With ωB97M-V/SMD//B3LYP-D4, we obtain for aqueous Si-N acid hydrolysis of Si(NHSiH3)(NH2)2-NHSiH3 (SiN cluster model) with H3O⁺ (3 further explicit waters, etchant at 1 mol/L, associative path) (remark: this method missed its lab check; the change with temperature is unreliable; probably overstates the barrier, as another protonated group would leave first; ωB97M-V's Si-N barriers are far below those from measured etch rates) a Gibbs energy of activation at 80 °C taken as the largest increase from the reactants or any preceding minimum of 68.8 kJ/mol, a base-10 logarithm of the per-bond Eyring rate in s⁻¹ at 80 °C and an etchant concentration of 1 mol L⁻¹ of 2.7, a Gibbs energy of activation at 160 °C taken as the largest increase from the reactants or any preceding minimum of 71.8 kJ/mol and a base-10 logarithm of the per-bond Eyring rate in s⁻¹ at 160 °C and an etchant concentration of 1 mol L⁻¹ of 4.3. With r2SCAN on PBEsol geometries, we obtain for substitutional W on the Rh site at the 1/2⟨110⟩ edge dislocation in Rh (space group Fm-3m) (Burgers vector 1/2⟨110⟩, line along ⟨112⟩, glide plane (111), one defect per 9.3 Å of line) (remark: this method missed its lab check in other metals) a defect–dislocation interaction energy, with attraction counted as positive of 0.30 eV. Calculations on an O atom (bonded to 1 In, 1 Ga and 1 Zn; to 1 In, 1 Ga and 2 Zn without the defect; 2.71 Å from the defect) at an O vacancy (charge +2; the missing O was bonded to 3 In and 1 Ga; nearest metals In at 2.0 Å, In at 2.2 Å, Ga at 2.8 Å, In at 2.8 Å and In at 3.5 Å) in a-InGaZnO4 model prepared by cooling at 270 K/ps with LAK on r2SCAN geometries (remark: such values missed their lab check; a learned potential made the glass; the structure isn't a minimum in HSE06; includes a lasting rearrangement of the glass) yield an electric quadrupole coupling constant C_Q of the O-17 nucleus of 3.12 MHz. Calculations on the band of the antisymmetric C-H stretch of CH3 bonded to N (the higher in wavenumber of 2 such; 2 modes per cell) at the reacting site after the step N-H* + Hf(NEtMe)4 → N-Hf(NEtMe)3* + HNEtMe on AlN(10-10) with 1 ML NH2 atop surface Al and 1 ML H atop surface N (one per site) (0.9 nm² cell) with r2SCAN+rVV10 (remark: noisy force constants; the product may have lower forms) yield an interatomic force constant along the bond axis, from the Cartesian Hessian of 29.2 eV/Å². With r2SCAN, we obtain for Si substituting for Ru at the (111) coherent twin boundary in Ru (space group Fm-3m) (remark: this method missed its lab check; the reference site may not be converged) a change in fault energy per 1% of sites, estimated for a dilute random solid solution of 8.8 mJ/m². With ωB97X-D3(BJ), we obtain for the transition state of the gas-phase reaction Si(CH3)2(N(CH3)2)2 + SiH3OH → Si(CH3)2(OSiH3)(N(CH3)2) + HN(CH3)2 (singlet path; second reactant: a molecular model of a lone silanol, in its smallest model; surface modeled: silica) a r(H–N) for the bond being formed of 1.07 Å and a Mayer bond order of the forming H-N bond of 0.79. With HSE06 on r2SCAN geometries, we obtain for a Ga atom (neighbours O at 1.81, 1.84, 1.85 and 1.87 Å; nearest metal Zn at 3.07 Å; 2.66 Å from the defect) at interstitial H (charge 0; as H on metal; nearest metals Ga at 1.7 Å, Ga at 2.7 Å, In at 2.9 Å, Ga at 3.0 Å and Ga at 3.1 Å) in In-Ga-Zn oxide (amorphous, 1:2:1 metal atomic ratio) (remark: a learned potential made the glass; this method's Ga and In couplings were 30 to 70% too small in two measured radicals; the isotropic part lacks core polarization; this form is never the stable one in HSE06) an isotropic average Tr(A)/3 of the ⁶⁹Ga hyperfine tensor of -34.7 MHz, a ⁶⁹Ga principal HFCC (smallest in magnitude) of -33.0 MHz, a principal value of A(⁶⁹Ga) with the second-largest magnitude of -35.0 MHz and a largest-magnitude principal value of the ⁶⁹Ga hyperfine tensor of -36.0 MHz. With transition-state theory on r2SCAN+rVV10, we obtain for the reaction Mo(CO)6 → Mo(CO)5* + CO at a full inhibitor layer of ethanethiol (bound by EtSH + OH* → C2H5S* + H2O; 4.5 per nm²), less one molecule per cell, on amorphous Al2O3 film surface with an areal OH density of 7.2/nm² (1.11 nm² cell, gas at 10 Pa) (remark: not checked against measurements; one patch of a glass that a learned potential made; the slab has a lower form; with estimated vibrations) a log10 of the attempt frequency for reaction from the adsorbed state in s⁻¹ at 250 °C of 11.6 and a lg(k/s⁻¹) for the reaction starting from the adsorbed state, 250 °C of 0.3. Calculations on SiH3SiH2 adsorbed on Si-terminated ZrSi2(021) (axes c < a < b) with rev-vdW-DF2 yield a q_Bader(ads) of -0.30 e, a work function shift on adsorption at 1 adsorbate per 0.92 nm² of -0.34 eV and a highest harmonic vibrational frequency of the adsorbate of 2150 cm⁻¹. With RPBE on rescaled rev-vdW-DF2 geometries, we obtain for substitutional I at a site 3.9 Å below the Pd(100) surface (remark: the same calculation in rev-vdW-DF2 missed its lab check on pure metals) an E_f(I_Pd) vs. HI(g) − 0.5 H2(g) and solid Pd of 0.73 eV. With PBEsol, we obtain for the band of the Ge-Cl stretch of Cl bonded to Ge (one mode per cell) at the reacting site before the step H(g) + Cl* → HCl(g) (at a surface Ge atom next to Si) on Cl-terminated Si(001)-(2×1) (2.4 nm² cell) (remark: not checked against measurements; rough, from few k-points) a per-cell infrared absorption intensity summed over x and y in the surface plane of 16 km/mol. Calculations on an isolated pair of neutral Si and Br atoms (lowest electronic state found) with scalar-relativistic r2SCAN yield an energy spacing of the two most stable electronic configurations identified at an interatomic distance of 0.3 Å of 0.51 eV, an energy spacing of the two most stable electronic configurations identified at an interatomic distance of 0.35 Å of 0.76 eV, an energy spacing of the two most stable electronic configurations identified at an interatomic distance of 0.4 Å of 0.52 eV, an energy spacing of the two most stable electronic configurations identified at an interatomic distance of 0.45 Å of 0.06 eV, an energy spacing of the two most stable electronic configurations identified at an interatomic distance of 0.5 Å of 0.23 eV and an energy spacing of the two most stable electronic configurations identified at an interatomic distance of 0.6 Å of 0.08 eV. With HSE06, we obtain for interstitial H near the interfaces of HfO2 over SiO2 on Si(001) (0.7 Å into the Si from interface 1, the upper (001) face of Si against SiO2, bonded to 2 Si at charge +1, bonded to 1 Si at charge -1) (remark: one site in one model; this method missed its lab check) a spacing of the (q/q−1) and (q+1/q) charge transition levels, U_eff = ε(q/q−1) − ε(q+1/q), at q = 0 of -0.01 eV. With ωB97M-V//ωB97X-D3(BJ), we obtain for the reaction CoH(CO)(g) + e⁻ → CoH⁻(g) + CO⁺(g) + e⁻ (remark: not checked against measurements; the double hybrid and the other functionals disagree; a ground state's spin is unsure) a thermochemical reaction threshold ΔE(0 K) of 14.94 eV. With ωB97M-V/SMD//B3LYP-D4, we obtain for the first transition state in the aqueous cleavage of the Hf-N bond of Hf(NH2)3-NHHf(NH2)3 (a cluster model of a nitrogen-rich nitride of Hf) by HF with H3O⁺ (3 further explicit waters, etchant at 1 mol/L, its parts already together, a path on which the metal first binds the new group; at this point: Hf-F forms) a Wiberg index of the scissile Hf–N bond to the leaving group of 0.54, an intrinsic atomic orbital (IAO) charge on the Hf center of 1.72 e, a partial charge on the leaving nitrogen from intrinsic atomic orbital analysis of -0.95 e and a WBI of the forming Hf–F bond of 0.09. With harmonic transition-state theory on rev-vdW-DF2, we obtain for the reaction CHCCHCH(C)O* → CHCCH* + CCHO* on Mo(111) (remark: this method missed its lab check on barriers) a log10(kf/s⁻¹) at 200 °C of 8.1, a log10(kf/s⁻¹) at 300 °C of 9.0, a log10(kf/s⁻¹) at 400 °C of 9.7 and a log₁₀(k_−1/s⁻¹), reverse step, per site with θ = 1 for each reacting adsorbate, T = 300 °C of 1.3. Calculations on a (111)-oriented surface of Au (space group Fm-3m) (16.7 Å slab, relaxed in the 1×1 cell, cut between atomic planes 2.38 Å apart) with r2SCAN yield a WF of 5.15 eV. Experiment gives it a work function of 5.3 eV (single crystal, (111) face). Calculations on Li2PdGa (space group F-43m) ((110) top surface, current along [1-10], single crystal with fully diffuse surfaces) with r2SCAN + a Boltzmann size-effect model (remark: not checked against measurements; its bulk resistivity comes from a calculation that missed its lab check) yield an electrical resistivity as a 5 nm thin film at 295 K of 14.0 μΩ·cm, an electrical resistivity as a 10 nm thin film at 295 K of 11.5 μΩ·cm and an electrical resistivity as a 20 nm thin film at 295 K of 10.0 μΩ·cm. Calculations on the first intermediate in the aqueous cleavage of the Si-N bond of Si(NH2)3-N(SiH3)2 (a cluster model of silicon nitride) by water (helped by ethylenediamine) (3 further explicit waters, etchant at 1 mol/L, associative path; at this point: adduct) with B3LYP-D4/C-PCM yield a Si-N bond distance (bond to the leaving group) of 1.801 Å, a new-bond length d(Si–O) of 1.849 Å and an entering group–reaction centre–leaving group bond angle of 90 deg. With a collision-limit estimate on CCSD(T)//PBE0-D3(BJ), we obtain for the gas-phase reaction BMe2(OPh) → BMe2 + OPh (remark: not checked against measurements) a log10(k∞,max/s⁻¹) at 200 °C of -35.2, a log10(k∞,max/s⁻¹) at 300 °C of -25.6 and a log10(k∞,max/s⁻¹) at 400 °C of -18.8. Calculations on OH on clean α-MoO3(010) (coverage 0.77 per nm², intact) with r2SCAN+rVV10 yield a total Bader charge summed over the adsorbate atoms, net of nuclear charge of -0.01 e, a shift in the local vacuum level above the surface upon adsorption of -0.19 eV and an adsorbate spin magnetic moment from Hirshfeld partitioning (absolute value) of 0.95 μB. Calculations on Y/Ta co-substituted anatase TiO2 with 1 Y and 1 Ta on the Ti sublattice per 8 f.u. (lowest arrangement found, stress-free, space group P1, the ideal anatase cell's axes a ≤ b) with PBEsol (remark: not checked against measurements; includes local shifts around the defects) yield an average polar shift of Ti in the a direction of 0.005 Å, a mean Ti polar displacement ⟨ub⟩ of 0.019 Å and an average Ti polar off-centering along c of 0.057 Å. With r2SCAN+rVV10, we obtain for CoCp2 adsorbed on TiN(111), with a full layer of NH in the places of the next N (coverage 1.08 per nm², intact) (remark: an idealized termination) a deformation energy of the substrate of 0.02 eV, an adsorbate preparation energy of 0.00 eV, an interaction energy of the deformed adsorbate and surface of -0.61 eV and a non-local van der Waals contribution to the adsorption energy of -0.46 eV. Calculations on a Ga atom (bonded to 4 O; 3.49 Å from the defect) at interstitial H (charge -1; as H on metal; nearest metals Ga at 1.7 Å, In at 2.0 Å, Ga at 3.1 Å, Ga at 3.2 Å and Ga at 3.2 Å) in a-InGaO (In:Ga = 1:5) with LAK on r2SCAN geometries (remark: such values missed their lab check; a learned potential made the glass; usually not the lowest form at this charge; includes a lasting rearrangement of the glass) yield a ⁷¹Ga quadrupole coupling constant (C_Q) of 27.9 MHz. Calculations on the etch step (*O)3Hf(OH) + HCl(g) → (*O)3HfCl + H2O(g) (HCl replacing OH; Hf in place of the reacting Si atom) on α-cristobalite SiO2(101) surface with 4.9 single silanols/nm² (1.63 nm² cell) with r2SCAN+rVV10 (remark: a lower adsorbed state, with the proton already passed, may exist) yield a ΔZPE_ads (before reaction) of 0.04 eV. Calculations on the gas-phase dissociative electron attachment e⁻ + SiHFCl → SiFCl⁻ + H with B2GP-PLYP-D3(BJ)//ωB97X-D3(BJ) (remark: not checked against measurements) yield a thermochemical reaction threshold ΔE(0 K) of 1.13 eV. With rev-vdW-DF2, we obtain for HI on Ni-terminated delta-Ni2Si(100) (axes b < a < c) a smallest bond length between I of the adsorbate and Ni of the surface of 2.53 Å and an adsorbate I–H bond length of 1.65 Å. With ωB97M-V/SMD//B3LYP-D4, we obtain for the aqueous cleavage of the Si-O bond of Si(C2H5)(OH)2-OSiH3 (a cluster model of a low-k film or a silane's monolayer) by F⁻ (3 further explicit waters, etchant at 1 mol/L, associative path) (remark: this method missed its lab check) a G_rel of the reactant complex (RC) at 25 °C, with the infinitely separated reactants set to zero of 23.7 kJ/mol, a ΔG_TS1 relative to the sum of the isolated reactants (Si–F bond making, T = 25 °C) of 58.7 kJ/mol, a G(adduct intermediate) − G(separated reactants) at 25 °C of 45.4 kJ/mol, a Gibbs energy at 25 °C of the second transition state, where the silicon–oxygen bond breaks, referenced to infinitely separated reactants of 67.7 kJ/mol and a G(product complex) − G(separated reactants) at 25 °C of 37.2 kJ/mol. Calculations on an In atom (bonded to 5 O; 3.28 Å from the defect) at interstitial H (charge -1; as H on metal; nearest metals Zn at 1.6 Å, Zn at 1.7 Å, Ga at 3.1 Å, In at 3.3 Å and In at 3.3 Å) in In-Ga-Zn oxide (amorphous, 3:1:2 metal atomic ratio) with HSE06 on r2SCAN geometries (remark: such values missed their lab check, which had only other elements; a learned potential made the glass; usually not the lowest form at this charge) yield a ¹¹⁵In quadrupolar coupling constant C_Q of -439 MHz. With PBEsol, we obtain for polar orthorhombic (Pca21) ZrO2 with Ce on 6.25% of the cation sites, with the dopants filling adjacent cation planes in turn, normal to the polar phase's b axis (stress-free, Zr30Ce2O64 cell, uniform polarization reversal through the tetragonal structure) (remark: not checked against measurements) a barrier height for polarization switching of 32.3 meV per formula unit, an end-point energy difference of the switching path (final minus initial) at fixed dopant arrangement of -0.1 meV per formula unit and a Psp (half the switching charge along c) of 51.7 μC/cm². With vdW-DF2, we obtain for hexafluorobutadiene adsorbed on bare RuAl(110) (coverage 1.00 per nm², reacted: split into 3 × F (on Al and Ru) and C4F3 (on Al and Ru), 3 C-F bonds opened) (remark: the same calculation in r2SCAN+rVV10 missed its lab check; the product may have another structure in this method; other products may be lower) an energy of reactive adsorption from the gas phase, negative for exothermic adsorption of -5.89 eV. Calculations on ZrTi2H4 (space group Fd-3m) (r2SCAN structure) with r2SCAN+SOC + Boltzmann transport with a constant mean free path (remark: not checked against measurements; its Fermi surface is small, so slight doping could change this greatly) yield a three-axis average of the transverse orbital MR at a field-mean free path product of 100 T nm of 15 %, a three-axis average of the transverse orbital MR at a field-mean free path product of 1000 T nm of 380 %, a longitudinal orbital magnetoresistance Δρ/ρ at Bℓ = 100 T nm, averaged over three axes of 6.0 % and a longitudinal orbital magnetoresistance Δρ/ρ at Bℓ = 1000 T nm, averaged over three axes of 55 %.